a-GaZnO (Ga:Zn = 5:1), O atom (bonded to 1 Ga and 2 Zn; 3.15 Å from the defect) at an O vacancy holding two H (charge 0; as two H on metals; the missing O was bonded to 3 Ga; nearest metals Ga at 1.6 Å, Ga at 2.0 Å, Ga at 2.1 Å, Ga at 3.5 Å and Ga at 3.5 Å) / LAK on r2SCAN geometries (remark: such values missed their lab check; a learned potential made the glass) / C_Q(¹⁷O) 4.76 MHz
an O vacancy near the interface of orthorhombic Hf0.5Zr0.5O2(100) on amorphous SiO2, 5.9 Å into the orthorhombic Hf0.5Zr0.5O2 from interface 1, at a site bonded to 1 Hf + 2 Zr / HISS (remark: one site in one model; the same calculation in HSE06 missed its lab check) / effective correlation energy U_eff at charge state +1 0.49 eV / effective correlation energy U_eff at charge state 0 1.06 eV / effective correlation energy U_eff at charge state -1 0.16 eV
atomic O on acac-precovered Rh(111) (1.9 acac/nm²), 1.57 nm² cell, acac: acetylacetonate / optB88-vdW//rev-vdW-DF2 (remark: the same calculation in rev-vdW-DF2 missed its lab check on clean surfaces; the clean surface's cell may differ in width) / change in adsorption energy relative to the clean surface (positive = weaker binding) 0.05 eV
polar orthorhombic (Pca21) HfO2 with Sr on 3.12% of the cation sites and compensating vacancies on 1.56% of the O sites, clamped to the polar phase's (111) plane at -2% biaxial strain, in its own lowest orientation, one quasi-random Hf31SrO63 cell / HSE06 on r2SCAN+rVV10 geometries (remark: not checked against measurements) / ΔE relative to the polar Pca2_1 film 0.0 meV per formula unit